Task: estimate the r2SCAN+U result for VKOF₃ (space group Pnma, No. 62).
Answer: rms displacement at 298 K (K, a) 0.126 Å, rms displacement at 298 K (K, b) 0.119 Å, rms displacement at 298 K (K, c) 0.141 Å, rms displacement at 298 K (V, a) 0.100 Å, rms displacement at 298 K (V, b) 0.078 Å and rms displacement at 298 K (V, c) 0.099 Å

Task: estimate the r2SCAN+rVV10 result for Ca5In2Sb6 (space group Pbam).
Answer: rms displacement at 298 K (Ca, a) 0.112 Å, rms displacement at 298 K (Ca, b) 0.113 Å, rms displacement at 298 K (Ca, c) 0.123 Å, rms displacement at 298 K (In, a) 0.118 Å, rms displacement at 298 K (In, b) 0.116 Å and rms displacement at 298 K (In, c) 0.109 Å

Task: estimate the DFT (r2SCAN) result for InKP₂O₇ (space group P2₁/c, No. 14).
Answer: rms displacement at 298 K (P, a) 0.086 Å, rms displacement at 298 K (P, b) 0.083 Å, rms displacement at 298 K (P, c) 0.087 Å, rms displacement at 298 K (O, a) 0.117 Å, rms displacement at 298 K (O, b) 0.124 Å and rms displacement at 298 K (O, c) 0.128 Å

Q: What does DFT (r2SCAN) give for Ca2Ga2O5 (space group Ima2)?
A: The rms displacement at 298 K (Ca, a) is 0.073 Å, the rms displacement at 298 K (Ca, b) is 0.079 Å, the rms displacement at 298 K (Ca, c) is 0.094 Å, the rms displacement at 298 K (Ga, a) is 0.078 Å, the rms displacement at 298 K (Ga, b) is 0.063 Å and the rms displacement at 298 K (Ga, c) is 0.065 Å.

Task: estimate the DFT (r2SCAN) result for BaB₂C₂ (space group I4/mcm, No. 140).
Answer: rms displacement at 298 K (Ba, c) 0.080 Å, rms displacement at 298 K (Ba, perpendicular to c) 0.082 Å, rms displacement at 298 K (B, c) 0.080 Å, rms displacement at 298 K (B, perpendicular to c) 0.062 Å, rms displacement at 298 K (C, c) 0.100 Å and rms displacement at 298 K (C, perpendicular to c) 0.060 Å

Task: estimate the DFT (r2SCAN) result for LiBO₄H₄ (space group Pbca, No. 61).
Answer: rms displacement at 298 K (B, a) 0.092 Å, rms displacement at 298 K (B, b) 0.102 Å, rms displacement at 298 K (B, c) 0.093 Å, rms displacement at 298 K (O, a) 0.107 Å, rms displacement at 298 K (O, b) 0.120 Å and rms displacement at 298 K (O, c) 0.112 Å

Task: estimate the DFT (r2SCAN) result for RuNa₃H₇ (space group P4₂/mnm, No. 136).
Answer: rms displacement at 298 K (Na, c) 0.169 Å, rms displacement at 298 K (Na, perpendicular to c) 0.147 Å, rms displacement at 298 K (Ru, c) 0.100 Å, rms displacement at 298 K (Ru, perpendicular to c) 0.095 Å, rms displacement at 298 K (H, c) 0.200 Å and rms displacement at 298 K (H, perpendicular to c) 0.188 Å

Q: What does r2SCAN+U give for BiCoO₅P (space group P2₁/c, No. 14)?
A: The rms displacement at 298 K (P, a) is 0.078 Å, the rms displacement at 298 K (P, b) is 0.066 Å, the rms displacement at 298 K (P, c) is 0.072 Å, the rms displacement at 298 K (O, a) is 0.100 Å, the rms displacement at 298 K (O, b) is 0.093 Å and the rms displacement at 298 K (O, c) is 0.099 Å.

Q: What does r2SCAN+rVV10 give for Ba2P2Se6 (space group P21/c)?
A: The rms displacement at 298 K (Se, a) is 0.125 Å, the rms displacement at 298 K (Se, b) is 0.138 Å and the rms displacement at 298 K (Se, c) is 0.118 Å.

Task: estimate the DFT (r2SCAN) result for CoFeAs (space group P6̄2m, No. 189).
Answer: rms displacement at 298 K (Fe, c) 0.076 Å, rms displacement at 298 K (Fe, perpendicular to c) 0.094 Å, rms displacement at 298 K (Co, c) 0.083 Å, rms displacement at 298 K (Co, perpendicular to c) 0.067 Å, rms displacement at 298 K (As, c) 0.075 Å and rms displacement at 298 K (As, perpendicular to c) 0.070 Å

Task: estimate the r2SCAN+U result for MnCoMg₆O₈ (space group P4/mmm, No. 123).
Answer: rms displacement at 298 K (Mg, c) 0.066 Å, rms displacement at 298 K (Mg, perpendicular to c) 0.067 Å, rms displacement at 298 K (Co, c) 0.058 Å, rms displacement at 298 K (Co, perpendicular to c) 0.061 Å, rms displacement at 298 K (Mn, c) 0.064 Å and rms displacement at 298 K (Mn, perpendicular to c) 0.061 Å

Q: What does DFT (r2SCAN) give for TiLi₂Cs₂O₄ (space group P1̄, No. 2)?
A: The rms displacement at 298 K (Cs, a) is 0.132 Å, the rms displacement at 298 K (Cs, b) is 0.133 Å, the rms displacement at 298 K (Cs, c) is 0.145 Å, the rms displacement at 298 K (Li, a) is 0.122 Å, the rms displacement at 298 K (Li, b) is 0.118 Å and the rms displacement at 298 K (Li, c) is 0.131 Å.

Q: What does DFT (r2SCAN) give for Zn2InPN4 (space group Pmn21)?
A: The rms displacement at 298 K (Zn, a) is 0.073 Å, the rms displacement at 298 K (Zn, b) is 0.069 Å, the rms displacement at 298 K (Zn, c) is 0.071 Å, the rms displacement at 298 K (In, a) is 0.063 Å, the rms displacement at 298 K (In, b) is 0.068 Å and the rms displacement at 298 K (In, c) is 0.067 Å.

Q: What does DFT (r2SCAN) give for Cd₂GeSiP₄ (space group I4̄, No. 82)?
A: The rms displacement at 298 K (P, c) is 0.092 Å and the rms displacement at 298 K (P, perpendicular to c) is 0.087 Å.

Task: estimate the r2SCAN+U result for Cr₂PtO₆ (space group Pnnm, No. 58).
Answer: rms displacement at 298 K (O, a) 0.073 Å, rms displacement at 298 K (O, b) 0.064 Å and rms displacement at 298 K (O, c) 0.068 Å

Q: What does DFT (r2SCAN) give for SrZnSe₂O₈ (space group R3̄, No. 148)?
A: The rms displacement at 298 K (O, c) is 0.121 Å and the rms displacement at 298 K (O, perpendicular to c) is 0.109 Å.

Task: estimate the DFT (r2SCAN) result for Ba2CuGaS4 (space group P21/m).
Answer: rms displacement at 298 K (Ba, a) 0.102 Å, rms displacement at 298 K (Ba, b) 0.145 Å, rms displacement at 298 K (Ba, c) 0.088 Å, rms displacement at 298 K (Cu, a) 0.119 Å, rms displacement at 298 K (Cu, b) 0.149 Å and rms displacement at 298 K (Cu, c) 0.118 Å

Task: estimate the DFT (r2SCAN) result for RbC2O2 (space group C2/m).
Answer: rms displacement at 298 K (O, a) 0.187 Å, rms displacement at 298 K (O, b) 0.139 Å and rms displacement at 298 K (O, c) 0.178 Å

Task: estimate the r2SCAN+U result for Fe₂CuSr₃O₈ (space group Pmm2, No. 25).
Answer: rms displacement at 298 K (Fe, a) 0.057 Å, rms displacement at 298 K (Fe, b) 0.068 Å, rms displacement at 298 K (Fe, c) 0.057 Å, rms displacement at 298 K (O, a) 0.089 Å, rms displacement at 298 K (O, b) 0.094 Å and rms displacement at 298 K (O, c) 0.114 Å

Task: estimate the r2SCAN+U result for MnNiF₆ (space group R3̄, No. 148).
Answer: rms displacement at 298 K (Ni, c) 0.076 Å, rms displacement at 298 K (Ni, perpendicular to c) 0.080 Å, rms displacement at 298 K (Mn, c) 0.069 Å, rms displacement at 298 K (Mn, perpendicular to c) 0.074 Å, rms displacement at 298 K (F, c) 0.104 Å and rms displacement at 298 K (F, perpendicular to c) 0.102 Å

Q: What does DFT (r2SCAN) give for Al₂S₃ (space group R3̄c, No. 167)?
A: The rms displacement at 298 K (Al, c) is 0.083 Å, the rms displacement at 298 K (Al, perpendicular to c) is 0.079 Å, the rms displacement at 298 K (S, c) is 0.076 Å and the rms displacement at 298 K (S, perpendicular to c) is 0.072 Å.

Q: What does DFT (r2SCAN) give for ZnIn2O4 (space group Pnma)?
A: The rms displacement at 298 K (Zn, a) is 0.076 Å, the rms displacement at 298 K (Zn, b) is 0.122 Å, the rms displacement at 298 K (Zn, c) is 0.094 Å, the rms displacement at 298 K (In, a) is 0.072 Å, the rms displacement at 298 K (In, b) is 0.069 Å and the rms displacement at 298 K (In, c) is 0.082 Å.

Q: What does DFT (r2SCAN) give for PdNa₂S₂ (space group Cmc2₁, No. 36)?
A: The rms displacement at 298 K (Na, a) is 0.141 Å, the rms displacement at 298 K (Na, b) is 0.133 Å, the rms displacement at 298 K (Na, c) is 0.151 Å, the rms displacement at 298 K (Pd, a) is 0.079 Å, the rms displacement at 298 K (Pd, b) is 0.099 Å and the rms displacement at 298 K (Pd, c) is 0.098 Å.

Q: What does DFT (r2SCAN) give for TlKO₂ (space group R3̄m, No. 166)?
A: The rms displacement at 298 K (K, c) is 0.101 Å, the rms displacement at 298 K (K, perpendicular to c) is 0.112 Å, the rms displacement at 298 K (Tl, c) is 0.090 Å, the rms displacement at 298 K (Tl, perpendicular to c) is 0.073 Å, the rms displacement at 298 K (O, c) is 0.093 Å and the rms displacement at 298 K (O, perpendicular to c) is 0.094 Å.

Q: What does DFT (r2SCAN) give for Al₄Sc₂Sr₆O₁₅ (space group C2, No. 5)?
A: The rms displacement at 298 K (Sr, a) is 0.087 Å, the rms displacement at 298 K (Sr, b) is 0.093 Å, the rms displacement at 298 K (Sr, c) is 0.080 Å, the rms displacement at 298 K (Sc, a) is 0.063 Å, the rms displacement at 298 K (Sc, b) is 0.061 Å and the rms displacement at 298 K (Sc, c) is 0.074 Å.

Task: estimate the DFT (r2SCAN) result for MgBaTe₂O₇ (space group Ama2, No. 40).
Answer: rms displacement at 298 K (Te, a) 0.064 Å, rms displacement at 298 K (Te, b) 0.073 Å, rms displacement at 298 K (Te, c) 0.066 Å, rms displacement at 298 K (O, a) 0.090 Å, rms displacement at 298 K (O, b) 0.101 Å and rms displacement at 298 K (O, c) 0.082 Å

Task: estimate the r2SCAN+rVV10 result for Cs₂P₂S₆ (space group Immm, No. 71).
Answer: rms displacement at 298 K (Cs, a) 0.157 Å, rms displacement at 298 K (Cs, b) 0.166 Å, rms displacement at 298 K (Cs, c) 0.173 Å, rms displacement at 298 K (P, a) 0.137 Å, rms displacement at 298 K (P, b) 0.167 Å and rms displacement at 298 K (P, c) 0.139 Å

Task: estimate the DFT (r2SCAN) result for Ta₇YO₁₉ (space group P6̄c2, No. 188).
Answer: rms displacement at 298 K (Y, c) 0.094 Å, rms displacement at 298 K (Y, perpendicular to c) 0.074 Å, rms displacement at 298 K (Ta, c) 0.057 Å, rms displacement at 298 K (Ta, perpendicular to c) 0.066 Å, rms displacement at 298 K (O, c) 0.083 Å and rms displacement at 298 K (O, perpendicular to c) 0.083 Å

Q: What does DFT (r2SCAN) give for CuTb₂KS₄ (space group Cmcm, No. 63)?
A: The rms displacement at 298 K (Cu, a) is 0.115 Å, the rms displacement at 298 K (Cu, b) is 0.114 Å, the rms displacement at 298 K (Cu, c) is 0.100 Å, the rms displacement at 298 K (S, a) is 0.084 Å, the rms displacement at 298 K (S, b) is 0.093 Å and the rms displacement at 298 K (S, c) is 0.097 Å.

Q: What does DFT (r2SCAN) give for Mg₂Te₃O₈ (space group C2/c, No. 15)?
A: The rms displacement at 298 K (O, a) is 0.100 Å, the rms displacement at 298 K (O, b) is 0.101 Å and the rms displacement at 298 K (O, c) is 0.092 Å.

Task: estimate the DFT (r2SCAN) result for Mo₂CuSbO₈ (space group C2/c, No. 15).
Answer: rms displacement at 298 K (Cu, a) 0.089 Å, rms displacement at 298 K (Cu, b) 0.108 Å, rms displacement at 298 K (Cu, c) 0.109 Å, rms displacement at 298 K (Mo, a) 0.069 Å, rms displacement at 298 K (Mo, b) 0.072 Å and rms displacement at 298 K (Mo, c) 0.067 Å

Task: estimate the r2SCAN+rVV10 result for Mg₄Se₃S (space group Pmn2₁, No. 31).
Answer: rms displacement at 298 K (S, a) 0.109 Å, rms displacement at 298 K (S, b) 0.111 Å and rms displacement at 298 K (S, c) 0.114 Å